First-principles data

crystal & symmetry & case & method & remark & result \\
\hline
ScBiO₃ & Cc, monoclinic & +1.5% biaxial strain in the (100) plane & PBEsol & - & maximum distance from Bi to its first-shell neighbors 2.489 Å; lattice strain perpendicular to the (100) planes -0.897 % \\
In₂BiSbSe₄ & P2/m, monoclinic & +0.8% biaxial strain in the (001) plane & r2SCAN & - & maximum distance from Bi to its first-shell neighbors 2.987 Å; lattice strain perpendicular to the (001) planes -0.987 % \\
perovskite BiInO₃ & Pna2₁, orthorhombic & +1.5% biaxial strain in the (010) plane & HSE06 & doubtful: two programs disagree under PBEsol & maximum distance from Bi to its first-shell neighbors 3.031 Å \\
La₃SbBiAs & C2/c, monoclinic & at 0.5 GPa & r2SCAN & - & maximum distance from Bi to its first-shell neighbors 3.342 Å; relative volume change -0.862 % \\
Bi₄O₇ & P1̄, triclinic & +1.5% biaxial strain in the (100) plane & r2SCAN & - & maximum distance from Bi to its first-shell neighbors 2.830 Å; lattice strain perpendicular to the (100) planes -0.897 % \\
Rb₂LiBi & Cmcm, orthorhombic & +1% biaxial strain in the (001) plane & HSE06 & - & maximum distance from Bi to its first-shell neighbors 2.759 Å; lattice strain perpendicular to the (001) planes -0.728 % \\
epsilon-Bi₂O₃ & - & +3% biaxial strain in the (100) plane & r2SCAN & - & maximum distance from Bi to its first-shell neighbors 2.669 Å; lattice strain perpendicular to the (100) planes -3.461 % \\
SrBi2O4 & C2/m & -1.5% biaxial strain in the (100) plane & r2SCAN+D3(BJ) & - & maximum distance from Bi to its first-shell neighbors 2.256 Å \\
Rb₂BiSbO₄ & C2, monoclinic & +3% uniaxial strain along [100] & r2SCAN & - & maximum distance from Bi to its first-shell neighbors 2.310 Å; average transverse strain -1.077 % \\
ordered Ba₀.₅Ca₀.₅BiO₂I & Amm2, orthorhombic & +2% biaxial strain in the (001) plane & r2SCAN & - & maximum distance from Bi to its first-shell neighbors 2.257 Å; lattice strain perpendicular to the (001) planes -1.970 % \\
BiO₂ & C2/c, monoclinic & -0.8% uniaxial strain along [100] & r2SCAN & - & maximum distance from Bi to its first-shell neighbors 2.312 Å; average transverse strain 0.208 % \\
BaBi₂O₄ & C2/m, monoclinic & at 3 GPa & r2SCAN+D3(BJ) & - & maximum distance from Bi to its first-shell neighbors 2.305 Å; relative volume change -8.211 % \\
ScBiSb2Se2Te4 & Pm & +1% biaxial strain in the (010) plane & r2SCAN+D3(BJ) & - & maximum distance from Bi to its first-shell neighbors 3.256 Å; lattice strain perpendicular to the (010) planes -0.395 % \\
BiNbO₄ & C2/c, monoclinic & +2% biaxial strain in the (001) plane & HSE06 & - & maximum distance from Bi to its first-shell neighbors 2.512 Å \\
Bi₂OS₂ & Ibam, orthorhombic & - & r2SCAN & - & maximum distance from Bi to its first-shell neighbors 2.343 Å \\
BiSbSeTe₂ & P2/m, monoclinic & +1.5% uniaxial strain along [010] & r2SCAN+D3(BJ) & - & maximum distance from Bi to its first-shell neighbors 3.067 Å; average transverse strain -0.483 % \\